DFT results

- bare (110) face of molybdenum, reaction MoF6 → MoF4* + F* + F* (in which further bonds part too), 1.12 nm² cell, gas at 10 Pa: transition-state theory on optB88-vdW//r2SCAN+rVV10 (remark: r2SCAN+rVV10 missed its lab check on sticking probabilities; other bonds change too; with estimated vibrations) log10 of the net rate per site in s⁻¹ at 150 °C, for this reaction in the absence of competing ones 4.2, log10 of the net rate per site in s⁻¹ at 250 °C, for this reaction in the absence of competing ones 4.2, log10 of the net rate per site in s⁻¹ at 350 °C, for this reaction in the absence of competing ones 4.2, log10 of the net rate per site in s⁻¹ at 450 °C, for this reaction in the absence of competing ones 4.1
- a-InGaZnO4 (cooled at 270 K/ps) with interstitial F, at a site where it rests at charge -1 as a fluoride ion, with F bonded to Zn at 2.09 Å, In at 2.17 Å, In at 2.23 Å, Fermi level at the conduction band minimum, against ½F2: HSE06 (relaxed in HSE06) (remark: a learned potential made the glass; not checked against measurements; one site in one model; includes a lasting rearrangement of the glass) formation energy in charge state -1 -3.65 eV
- reaction RuCp2(g) + 25/2 O2(g) → Ru(s) + 10 CO2(g) + 5 H2O(g): CCSD(T) with measured sublimation enthalpies ΔHr at 298 K -56.00 eV
- amorphous Al2O3 surface at a coverage of 7.2 OH per nm², surface Al atom (bonded to 4 O, and to F of the adsorbate; 1.5 Å below the adsorbate-free surface's top heavy atom) beside reacted ClF3 (split into ClFO (with O from the slab, with no bond to the surface) and 2 × F (on Al)), coverage 0.90 per nm²: r2SCAN ΔSCF on r2SCAN+rVV10 geometries (remark: its lab check passed, but had no case like this; one small patch, and a learned potential made the glass; the surface is metastable, as it has a lower form; its calibration, in a metal, may not carry over; other products may be lower) aluminum 2p3/2 ionisation energy referred to the adsorbate-free surface's vacuum level after calibration against a single measured line 79.87 eV
- gas-phase reaction [Lu(OiPr)3]2 → 2 Lu(OiPr)3: a collision-limit estimate on ωB97M(2)//PBE0-D3(BJ) (remark: not checked against measurements) upper-limit estimate of log10(k∞ / s⁻¹) at T = 200 °C -11.2, upper-limit estimate of log10(k∞ / s⁻¹) at T = 300 °C -5.0, upper-limit estimate of log10(k∞ / s⁻¹) at T = 400 °C -0.6
- one Pb atom on free-standing monolayer 1H-MoS2 with two neighbouring S vacancies in the upper face: r2SCAN+rVV10 (remark: not checked against measurements; assumes that the spin changes freely) penetration barrier from above, relative to the landing site 6.33 eV, energy barrier for penetration through the sheet from below, measured from the landing site 4.84 eV
- AsGa, Ge-for-As substitution (GeAs), charge -1, no free-carrier scattering, 1e20 defects/cm³: r2SCAN + T-matrix and Boltzmann transport (remark: this method missed its lab check on dopants that give free carriers; the defect's scattering is probably a little low; the change in the bonds probably reaches beyond the atoms calculated) drop in κ_lat at T = 300 K 6.6 %, thermal resistivity increment ΔW (300 K) 1.7 m K/kW
- CoH(PF3)2(ads) → CoH(PF3)(ads) + PF3(ads) on CoSi2(111) with Si termination: harmonic transition-state theory on rev-vdW-DF2 (remark: this method missed its lab check on barriers) log10 kf(200 °C) in s⁻¹ 5.5, log10 kf(300 °C) in s⁻¹ 6.7, log10 kf(400 °C) in s⁻¹ 7.5, log10(k_rev/s⁻¹) at 300 °C, per site at unit coverages -0.8
- otherwise Cl-covered Si(001)-2×1, reaction AsH2C(CH3)3(g) → AsHC(CH3)3* + H* (dissociative adsorption) at the two atoms of one dimer (bare Si and bare Si), 2.36 nm² cell: r2SCAN+rVV10 (remark: this method missed its lab check on barriers) barrier height ΔE‡ referenced to the adsorbed reactant state 0.66 eV, barrier height measured from the separated reactants -1.12 eV, ΔE‡_rev 1.47 eV
- B1-phase GaN with Mg occupying 4.17% and Zr occupying 4.17% of cation sites, stress-free, one quasi-random Ga44Mg2Zr2N48 cell: HSE06 on r2SCAN+rVV10 geometries (remark: the same calculation in r2SCAN+rVV10 missed its lab check) relative energy with respect to the wurtzite phase 819.8 meV per formula unit
- AlSb, Sn-for-Sb substitution (SnSb): HSE06 hybrid DFT nearest-neighbour Sn–Al distance, charge state 0 2.62 Å, tin displacement from the lattice site in the 0 charge state 0.06 Å
- gaseous HfCl3(OMe)⁺, doublet, cation of: trichloro(methoxo)hafnium: ωB97X-D3(BJ) distance from the hafnium centre to a ligand chlorine atom 2.280 Å, Hf-O internuclear distance 2.142 Å, Cl-Hf-Cl bond angle (min.) 114 °, widest angle at hafnium between two Hf–Cl bonds 116 °, smallest angle between Hf–Cl and Hf–O bonds at the same Hf atom 103 °, widest angle at hafnium between Hf–Cl and Hf–O bonds 105 °
- aqueous [Ge(HO2)(OH)5]²⁻, octahedral, singlet, ligand bound by 1 O, protonated at O; ligand, in any protonation state: peroxide: ωB97M-V/SMD//B3LYP-D4 with no outer waters intrinsic atomic orbital (IAO) charge of the Ge atom 1.63 e, IAO charge on the HO2 ligand -0.75 e, mean q_IAO per OH ligand -0.58 e, q_IAO(most positive H) 0.377 e
- formation of the Br⁺ fragment ion from gaseous GaHBr2⁺ by neutral loss of GaHBr: ωB97M-V//ωB97X-D3(BJ) (remark: not checked against measurements) ΔE_diss(0 K) 5.22 eV
- gaseous OsMe, name: methylosmium: ωB97M-V//ωB97X-D3(BJ) energy of the optimised cation relative to the vertically ionised molecule 0.00 eV
- the aqueous conversion of [NbO(O2)2(H2O)2]⁻ (roughly pentagonal bipyramidal, singlet, ligand bound by 4 O) to [Nb(O2)2(OH)2(H2O)]⁻ (pentagonal bipyramidal, singlet, ligand bound by 4 O), balanced by liquid water; ligand, in any protonation state: peroxide: LC-ωPBE-D3(BJ)/SMD//B3LYP-D4 with no outer waters (remark: not checked against measurements) ΔG°(25 °C) -8.7 kJ/mol
- surface step SiHI3(ads) → SiI3(ads) + H(ads) on CsCl-structured RuSi(110) with mixed Ru/Si termination: optB88-vdW//rev-vdW-DF2 (remark: not checked against measurements) energy change of the surface reaction, each species adsorbed on its own -1.42 eV
- AlCl3 adsorbed on the fluorinated m-ZrO2(-111) surface with a surface F density of 18.0 nm⁻², coverage 0.75 per nm², intact: r2SCAN+rVV10 (remark: the surface is metastable, as it has a lower form; a bond of the surface opens) shortest adsorbate–surface Cl–Zr distance 2.72 Å, shortest adsorbate–surface Al–F distance 1.76 Å, maximum change in Al–Cl bond length upon adsorption 0.151 Å
- an isolated pair of neutral He and W atoms, lowest electronic state found, spin-unrestricted: scalar-relativistic CCSD(T) (remark: unlike r2SCAN's) 2M_S at R = 0.6 Å 0.00, 2M_S at R = 0.7 Å 0.00, 2M_S at R = 0.8 Å 0.00, 2M_S at R = 0.9 Å 0.00, 2M_S at R = 1.6 Å 4, 2M_S at R = 1.8 Å 4
- dissociation of adsorbed NiO into adsorbed Ni and O on Ni(111): harmonic transition-state theory on r2SCAN+rVV10//rev-vdW-DF2 (remark: the same calculation in rev-vdW-DF2 missed its lab check on barriers; the saddle has no imaginary mode on a rigid slab) log10 kf(200 °C) in s⁻¹ 11.1, log10 kf(300 °C) in s⁻¹ 11.3, log10 kf(400 °C) in s⁻¹ 11.5, log10(k_rev/s⁻¹) at 300 °C, per site at unit coverages 11.3
- amorphous InGaO_x (In/Ga = 3/1), Ga atom (bonded to 4 O; 3.31 Å from the defect) at interstitial H (charge +1; as a hydroxyl; nearest metals In at 2.8 Å, Ga at 2.9 Å, In at 2.9 Å, In at 3.1 Å and In at 3.1 Å): r2SCAN meta-GGA (remark: such values missed their lab check; a learned potential made the glass; includes a lasting rearrangement of the glass) ⁷¹Ga quadrupole coupling constant (C_Q) -10.8 MHz, EFG tensor asymmetry 0.80
- amorphous In-Ga oxide (In:Ga = 1:1), O atom (of a hydroxyl; neighbours Ga at 1.85 Å (which has 4 O), In at 2.14 Å (3 O); H at 0.992 Å; 0.99 Å from the defect) at interstitial H (charge -1; as a hydroxyl; nearest metals Ga at 2.3 Å, In at 2.5 Å, In at 2.8 Å, In at 3.1 Å and In at 3.4 Å): LAK ΔSCF on r2SCAN geometries (remark: a learned potential made the glass; metals trap two of the electrons, and in HSE06 such forms are almost never as stable as charge +1; includes a lasting rearrangement of the glass; without the cell's charged background, about 0.2 eV higher per unit of positive charge) O 1s binding energy relative to the average for oxygen in the defect-free film 0.99 eV
- amorphous In-Ga-Zn oxide (In:Ga:Zn = 4:2:3), In atom (bonded to 5 O; to 6 O without the defect; 3.96 Å from the defect) at an O vacancy (charge 0; the missing O was bonded to 1 In and 2 Ga; nearest metals Ga at 1.5 Å, In at 1.7 Å, Ga at 2.9 Å, In at 3.0 Å and Zn at 3.2 Å): r2SCAN meta-GGA (remark: not checked against measurements; a learned potential made the glass; with the core hole its sign may differ) initial-state contribution to the In 1s binding energy shift from the average over In atoms in the defect-free film 0.32 eV, initial-state ΔBE(In 1s) vs. the same atom without the defect 0.10 eV
- Pca2_1 HfO2 (101) slab in vacuum (12 cation layers), polar axis c, with 1 × (F⁻ added on the positive face and O replaced by F on the negative face) per 36 Å² cell: one-shot HSE06 on r2SCAN+rVV10 orbitals and geometries (remark: not checked against measurements; the k-mesh can miss a band edge) surface ionization energy at the positive end of the polarization 7.69 eV, ionisation energy I of the surface with negative bound charge 8.10 eV, electron affinity of the positive polar surface 2.37 eV, χ (P⁻ surface) 2.78 eV, calculated band gap (counting any surface states) 5.32 eV
- Cu2O(100) with 5.6 bridging OH per nm² (a model of copper's native oxide), MoCl5 adsorbed, 1.43 nm² cell: r2SCAN+rVV10 (remark: an electron probably moves on adsorption; includes a rearrangement of the surface) minimum interatomic distance between Mo of the adsorbed molecule and O of the substrate surface 2.02 Å, minimum interatomic distance between Cl of the adsorbed molecule and Cu of the substrate surface 2.34 Å, minimum interatomic distance between Cl of the adsorbed molecule and H of the substrate surface 2.41 Å, maximum fractional increase in the molecule's Mo-Cl bond length upon adsorption 8 %, net QTAIM (Bader) charge of the adsorbed species -0.99 e
- an isolated pair of neutral Mg and Pt atoms, lowest electronic state found: scalar-relativistic r2SCAN E_HOMO at R = 1.2 Å -4.19 eV, E_HOMO at R = 1.3 Å -4.28 eV, E_HOMO at R = 1.4 Å -4.48 eV, E_HOMO at R = 1.5 Å -4.82 eV, E_HOMO at R = 1.6 Å -4.88 eV, E_HOMO at R = 1.8 Å -4.36 eV
- Si2ON2 (Cmc21), Ce on Si's site, with the pure elements as reservoirs: r2SCAN with HSE06 band edges (remark: not converged with the cell's size; not checked against measurements) defect formation energy with EF halfway between the VBM and CBM 2.07 eV, thermodynamically stable charge state at EF = E_VBM + Eg/2 0.00 e
- ion-pair dissociation channel e⁻ + HSCH2CH2SH → CH2SH⁻ + CH2SH⁺ + e⁻ (gas phase), parent molecule: 1,2-ethanedithiol: CCSD(T)//ωB97X-D3(BJ) (remark: not checked against measurements) 0 K thermochemical limit for the reaction 10.26 eV
- one Au atom on free-standing pristine graphene, at 2% biaxial tension, where it lands: r2SCAN+rVV10 (remark: this method missed its lab check) distance of the atom from the monolayer mid-plane 2.38 Å
- GaN (wurtzite), Ca content 25% and Ge content 25% of cation sites, stress-free, one quasi-random Ga24Ca12Ge12N48 cell, single domain: r2SCAN meta-GGA (remark: not checked against measurements) stiffness coefficient C11 230 GPa, stiffness coefficient C12 114 GPa, stiffness coefficient C13 100 GPa, stiffness coefficient C33 238 GPa, stiffness coefficient C44 68 GPa
- fluorinated β-Ga2O3 (010) surface with an F coverage of 11.6 nm⁻², ligand transfer F* + AlCl(CH3)2 → Cl* + AlF(CH3)2, which hands Cl to a top Ga atom (originally bonded to 3 F and 2 O; already with 1 Cl in place of as many F), 1.37 nm² cell: r2SCAN+rVV10 (remark: other bonds change too; the ligand ends on another atom; the surface is metastable, as it has a lower form) zero-point contribution to the reaction energy with reactants and products both at infinite separation 0.00 eV
- the gas-phase dissociative ionization e⁻ + SnCl2(NMe2) → SnCl2 + NMe2⁺ + 2 e⁻: B2GP-PLYP-D3(BJ)//ωB97X-D3(BJ) (remark: not checked against measurements; a ground state's spin is unsure; the ion is taken intact, though it has a lower isomer) 0 K thermochemical limit for the reaction 9.87 eV